Calculated properties

compound & symmetry & case & functional & result & lab value \\
\hline
tetragonal MoNiSr$_2$O$_6$ & - & - & DFT (PBE) & density 5.72 g/cm³; energy above competing phases 55 meV/atom; cohesive energy 5.52 eV/atom & - \\
Co2O3 & R-3c & no spin & r2SCAN+rVV10 & density 6.59 g/cm³; cohesive energy 5.09 eV/atom & Co2O3 (phase not stated): density 5.18 g/cm³ (288 to 298 K) \\
tetragonal Mn$_2$SrLi$_2$N$_2$ & I4$_1$/amd & - & DFT (r2SCAN) & density 3.96 g/cm³; energy above competing phases -21 meV/atom; cohesive energy 3.60 eV/atom; states at Fermi level 0.22 per eV per atom & - \\
orthorhombic AlPd$_8$Ni & Cmmm & - & DFT (PBE) & density 10.59 g/cm³; energy above competing phases 10 meV/atom; cohesive energy 4.05 eV/atom; states at Fermi level 1.22 per eV per atom & - \\
orthorhombic CrLaCaO$_4$ & Cmc2$_1$ & - & r2SCAN+U & density 5.48 g/cm³; energy above competing phases 45 meV/atom & - \\
rhombohedral CuGd$_2$NaS$_4$ & R3m & - & DFT (PBE) & density 4.94 g/cm³; energy above competing phases 18 meV/atom; cohesive energy 4.64 eV/atom & - \\
Mn2FeAsO8 & Immm & - & r2SCAN+U & density 5.36 g/cm³; energy above competing phases 16 meV/atom & - \\
rhombohedral NbTi$_3$H$_6$ & R-3m & - & DFT (PBE) & density 4.69 g/cm³; energy above competing phases 80 meV/atom; cohesive energy 4.01 eV/atom; states at Fermi level 0.81 per eV per atom & - \\
NiAs-type BiPt & P6$_3$/mmc & - & DFT (r2SCAN) & density 14.58 g/cm³; energy above competing phases -71 meV/atom; cohesive energy 4.26 eV/atom; states at Fermi level 0.44 per eV per atom & - \\
cubic BeK$_2$F$_4$ & Fd-3m & - & r2SCAN+rVV10 & density 2.71 g/cm³; energy above competing phases 160 meV/atom; cohesive energy 4.52 eV/atom & - \\
tetragonal U$_4$K$_3$O$_{12}$ & P4mm & - & r2SCAN+U & density 6.71 g/cm³ & - \\
half-Heusler ZnNaAs & - & - & r2SCAN+rVV10 & density 4.50 g/cm³; cohesive energy 2.34 eV/atom & - \\